Computed values

Hg2GaAl (C2/m) (using the Zn2GaAl cell parameters) was studied in hybrid DFT (HSE06) (remark: without LO-TO splitting), where its highest zone-center phonon frequency equals 293 cm⁻¹. TiIrAl5 (P4/mmm) was studied in PET-OMat-S (machine-learned potential) (remark: without LO-TO splitting), where its highest zone-center phonon frequency equals 362 cm⁻¹. Within hybrid DFT (HSE06), Au2PdInSb (P3m1) (remark: without LO-TO splitting) is found to have a highest zone-center phonon frequency of 143 cm⁻¹. VTi3C4 (Cmmm) was studied in GFN1-xTB (tight binding) (remark: without LO-TO splitting), where its highest zone-center phonon frequency equals 620 cm⁻¹. Within PET-OMat-S (machine-learned potential), BaLaAl2Ge2 (P-3m1) (remark: without LO-TO splitting) is found to have a highest zone-center phonon frequency of 339 cm⁻¹. Within DFT (PBEsol), RbKSb2S4 (C2) (+1.6% biaxial strain in the (001) plane) (remark: without LO-TO splitting) is found to have a highest zone-center phonon frequency of 329 cm⁻¹. Ti3RhZn2 (P4mm) was studied in PET-OMat-S (machine-learned potential) (remark: without LO-TO splitting), where its highest zone-center phonon frequency equals 276 cm⁻¹. Within PET-MAD-S 1.6 (machine-learned potential), CsSrInI6 (P312) (remark: without LO-TO splitting) is found to have a highest zone-center phonon frequency of 147 cm⁻¹. Within DFT (PBEsol), HfCo2In (Fm-3m) (remark: without LO-TO splitting) is found to have a highest zone-center phonon frequency of 212 cm⁻¹. FePt2Ni (P4/mmm) (-0.5% (001) biaxial strain) was studied in EAM (force field) (remark: without LO-TO splitting), where its highest zone-center phonon frequency equals 240 cm⁻¹. Within hybrid DFT (HSE06), HfNbCSb (P63mc) (remark: without LO-TO splitting) is found to have a highest zone-center phonon frequency of 598 cm⁻¹. Within MACE-MPA-0 (machine-learned potential), C54 TiSi2 (Fddd) (+1.2% uniaxial strain along [100]) (remark: without LO-TO splitting) is found to have a highest zone-center phonon frequency of 365 cm⁻¹. Lu3GaC2F4 (Cm) was studied in DFT (r2SCAN) (remark: without LO-TO splitting), where its highest zone-center phonon frequency equals 688 cm⁻¹. TaTiNb4Si4 (P4/m) (+0.5% biaxial strain in the (001) plane) was studied in DFT (r2SCAN) (remark: without LO-TO splitting), where its highest zone-center phonon frequency equals 478 cm⁻¹. Ag4TiS4 (I-42m) was studied in DFT (r2SCAN) (remark: without LO-TO splitting), where its highest zone-center phonon frequency equals 394 cm⁻¹. Within MACE-MPA-0+D3(BJ) (machine-learned potential), Cd3Hg2Se5 (I-4m2) (uniaxial ε_[100] = +2%, ε_⊥ = 0) (remark: without LO-TO splitting) is found to have a highest zone-center phonon frequency of 182 cm⁻¹. Within SevenNet-l3i5 (machine-learned potential), Ti2HfRh3 (P4/mmm) (remark: without LO-TO splitting) is found to have a highest zone-center phonon frequency of 233 cm⁻¹. Within hybrid DFT (HSE06), Hf5Au (Cmmm) (remark: without LO-TO splitting) is found to have a highest zone-center phonon frequency of 155 cm⁻¹. Within PET-OMat-S+D3(BJ) (machine-learned potential), CdGa4Sb4Te (R3m) (remark: without LO-TO splitting) is found to have a highest zone-center phonon frequency of 218 cm⁻¹. Hf2AlN MAX phase (P63/mmc) was studied in PET-OMat-S (machine-learned potential) (remark: without LO-TO splitting), where its highest zone-center phonon frequency equals 526 cm⁻¹. Within PET-OMAD-S (machine-learned potential), Mg3InN (Pm-3m) (remark: without LO-TO splitting) is found to have a highest zone-center phonon frequency of 418 cm⁻¹. WTa2Mo6 (P-31m) was studied in EAM (force field) (remark: without LO-TO splitting), where its highest zone-center phonon frequency equals 246 cm⁻¹. LiFeI4 (I-4) was studied in DFT (PBEsol) (remark: not the ground state; without LO-TO splitting), where its highest zone-center phonon frequency equals 281 cm⁻¹. SrMgAgSn2 (I-4m2) (+3% [001] uniaxial strain) was studied in DFT (r2SCAN) (remark: without LO-TO splitting), where its highest zone-center phonon frequency equals 227 cm⁻¹.